Q: What does RPBE//r²SCAN+rVV10 give for the reaction PH2* + H* → PH* + H2(g) (elimination from an adsorbed fragment; the group's H leaves with the other site's H) at the two atoms of one dimer (Ge-PH2 and Ge-H) on otherwise H-covered Ge(001) with a (2×1) reconstruction (cell cross-section 2.56 nm² parallel to the surface) (remark: not checked against measurements)?
A: The E_rxn to the isolated products, best site sampled is 0.91 eV.

Task: estimate the dielectric-dependent r²SCAN hybrid on r²SCAN geometries result for Ge substituting for Si at the vacancy-type Frank partial dislocation in silicon [No. 227] (Burgers vector 1/3⟨111⟩, line along ⟨110⟩, fault plane (111), core structure: 5/7 ring, with every atom fourfold, one defect per 15.4 Å of line) (remark: the same calculation in r2SCAN missed its lab check).
Answer: E_b to the dislocation (q = 0, E_b > 0 attractive) 0.13 eV

Task: estimate the r²SCAN + one-dimensional multiphonon theory with HSE06 coupling result for the nitrogen–vacancy complex (N_O–V_O) in β-gallium oxide (at O sites with 4 Ga neighbors (average 2.01 Å) and 3 Ga neighbors (average 1.87 Å), spin moment 1 μB in the 0 charge state and 0 μB in the -1 charge state, with the 0 charge state in a metastable structure) (remark: one charge is never the lowest (negative U); the host also self-traps holes; from an extrapolated curve; other routes probably dominate; near or past the s-wave limit, so it only shows fast capture; such values missed their lab check badly, and real capture can be far faster).
Answer: σ_p (direct multiphonon, 300 K, q = -1) 3.9e-14 cm²

Task: estimate the HSE06 ΔSCF on r²SCAN+rVV10 geometries result for an F atom (bonded to Zr of the surface) of reacted SF4 (split into F3S (on O and Zr) and F (on Zr)) on bare monoclinic ZrO2(-111) (coverage 0.75 per nm²) (remark: not checked against measurements; other products may be lower).
Answer: core-level F 1s binding-energy shift relative to F bonded to S in gaseous SF4, a mean over 4 such atoms -4.88 eV

Task: estimate the r²SCAN+rVV10 result for SiMe3Cl adsorbed on fluorinated MgO(111), with 13.1 bridging F per nm² (associative (non-dissociative) adsorption at 1.09 nm⁻²).
Answer: adsorption-induced deformation energy of the surface 0.00 eV, distortion energy of the adsorbate, E_dist,ads 0.00 eV, ΔE_int of the deformed adsorbate and slab -0.29 eV and nonlocal dispersion contribution to the adsorption energy -0.24 eV

Task: estimate the HSE06 result for an O vacancy near the interface of orthorhombic Hf0.5Zr0.5O2(100) on amorphous Al2O3 (distance to interface 2 = 0.1 Å, in a-Al2O3, nearest neighbors 2 × Al, 1 × Hf, 1 × Zr) (remark: one site in one model; a metastable level; a lower structure may be missing; this method missed its lab check).
Answer: position of the +2/+1 level above the valence-band top of orthorhombic Hf0.5Zr0.5O2 4.41 eV, (+2/+1) defect level below E_C of o-Hf0.5Zr0.5O2 1.16 eV, (+2/+1) charge transition level above the VBM of amorphous Al2O3 3.94 eV and separation between the amorphous Al2O3 conduction-band edge and the +2/+1 trap level, E_C − E_t 1.50 eV

Q: What does r²SCAN+rVV10 give for rutile TiO2 with 1 Al for Ti and 1 interstitial H in 8 formula units (lowest arrangement found, (101) film clamped to the lattice of MoO2, space group P1) (remark: not checked against measurements; for one orientation of the dopants; the film keeps a shear from its dopants' order)?
A: The in-plane strain imposed via the basal lattice parameter (positive = tensile) is 5.88 % and the in-plane strain ε_c imposed through lattice constant c (tensile > 0) is -5.50 %.

Q: What does r2SCAN give for a Ga atom (bonded to 4 O; 3.51 Å from the defect) at an O vacancy (charge +2; the missing O was bonded to 2 Ga and 1 Zn; nearest metals Ga at 1.6 Å, Ga at 2.0 Å, Zn at 2.4 Å, Ga at 3.3 Å and Zn at 3.3 Å) in amorphous mixed oxide of indium, gallium and zinc in the atomic proportions 1:3:6 (remark: such values missed their lab check; a learned potential made the glass; includes a lasting rearrangement of the glass)?
A: The ⁷¹Ga C_Q is 15.5 MHz and the η_Q is 0.51.

Task: estimate the RPBE + harmonic transition-state theory on rescaled rev-vdW-DF2 geometries and vibrations result for inward migration of B at Si-terminated C49-TiSi2(021) (axes a < c < b, 1.2 B atoms/nm², from its most stable site on the surface to that up to 2.37 Å deep) (remark: not checked against measurements; the real surface would probably be partly covered by its own adatoms; the saddle leads to a state with a displaced host atom).
Answer: log₁₀ rate constant (s⁻¹) at 200 °C -1.8, log₁₀ rate constant (s⁻¹) at 300 °C 0.8 and log₁₀ rate constant (s⁻¹) at 400 °C 2.6

Task: estimate the ωB97M-V/C-PCM//B3LYP-D4 result for aqueous-phase scission of the scandium–nitrogen bond in ScCl2(H2O)-NHSc(OH)2(H2O) (a molecular model for ScN) by H3PO4 (3 additional explicit water molecules, 1 M etchant, pathway in which the metal first binds the incoming group) (remark: this method missed its lab check; no saddle was found, so a constrained structure stands in for it; includes the metal's uptake of water; the metal may hold too few waters; forms with a further bridge, which can be much lower, were left out).
Answer: Gibbs free energy of TS2 (Sc–N bond cleavage) relative to the separated reactants at 25 °C -112.7 kJ/mol

Q: What does r²SCAN+rVV10 give for a substrate-free Hf0.5Zr0.5O2 film with a thickness of 12 cation layers, cut parallel to the (011) plane of the polar Pca21 crystal (polarization along the c axis, alternating Hf/Zr layers, per 37 Å² surface cell: 3 adsorbed H2O per side, 1 H⁺ moved from the positive to the negative side) (remark: not checked against measurements)?
A: The percentage change from bulk in the separation of cation layers 8 and 9 (labelled from the positively polarised face) is 0.1 % and the percentage change from bulk in the separation of cation layers 10 and 11 (labelled from the positively polarised face) is 1.0 %.

Q: What does r²SCAN+rVV10 give for AlMe2(OiPr) adsorbed on bare GaAs(110) (associative (non-dissociative) adsorption at 0.74 nm⁻²)?
A: The shortest bond from adsorbate Al to surface As is 2.60 Å, the shortest bond from adsorbate O to surface Ga is 2.02 Å, the largest change in d(Al–O) from the free to the adsorbed molecule is 0.154 Å, the largest change in d(C–O) from the free to the adsorbed molecule is 0.060 Å and the largest change in d(Al–C) from the free to the adsorbed molecule is 0.028 Å.

Task: estimate the ωB97M-V//r²SCAN+rVV10 result for the reaction O-Sb(OEt)2* + Te(SiMe3)2 → O-Sb(OEt)(Te(SiMe3))* + SiMe3(OEt) (ligand swap with a co-reactant; following O-H* + Sb(OEt)3 → O-Sb(OEt)2* + EtOH; the grafted Sb is bonded to one O of the surface) on alpha-cristobalite SiO2 (101) surface, single silanol coverage 4.9 /nm² (cell cross-section 1.63 nm² parallel to the surface) (remark: not checked against measurements).
Answer: E_ads before reaction (negative = bound) -0.85 eV, reaction energy ΔE, separated reactants → separated products -0.87 eV and energy of reaction from isolated reactants to adsorbed products, before any product desorbs -0.74 eV

Task: estimate the HSE06 result for the scandium–yttrium complex (Sc_Hf–Y_Hf) in monoclinic hafnium oxide [No. 14] (charge -1, spin 1/2, about C1 symmetry, nucleus: Y with 7 O at 2.18 to 2.37 Å, part of the defect, 3.63 Å from the atom with the most spin) (remark: this charge is never the stable one; the isotropic part lacks core polarization).
Answer: ⁸⁹Y Fermi contact coupling a_iso 0.54 MHz and A_dip(⁸⁹Y) (A∥ = A_iso + 2A_dip) 0.06 MHz

Q: What does r2SCAN give for a Ga atom (bonded to 4 O; 2.35 Å from the defect) at an O vacancy (charge +2; the missing O was bonded to 2 Ga and 1 Zn; nearest metals Zn at 2.0 Å, Ga at 2.4 Å, Ga at 3.0 Å, Zn at 3.5 Å and In at 3.6 Å) in amorphous mixed oxide of indium, gallium and zinc in the atomic proportions 1:4:1 (remark: not checked against measurements; a learned potential made the glass; without the cell's charged background, about 0.2 eV higher per unit of positive charge; with the core hole its sign may differ)?
A: The initial-state Ga 1s core-level binding energy shift relative to the Ga average in the defect-free film is 0.10 eV and the initial-state Ga 1s core-level shift (CLS) from the same atom's binding energy in the pristine structure is -0.02 eV.

Task: estimate the harmonic transition-state theory on rev-vdW-DF2 result for the step CHNH* → CH* + NH* on the θ phase of CuAl2, (101) facet, Al/Cu-terminated (remark: this method missed its lab check on barriers).
Answer: log10(k_1/s⁻¹), forward step, T = 200 °C -0.2, log10(k_1/s⁻¹), forward step, T = 300 °C 2.1, log10(k_1/s⁻¹), forward step, T = 400 °C 3.8 and common logarithm of the rate constant of the back reaction in s⁻¹ per site, at 300 °C and unit coverages -2.1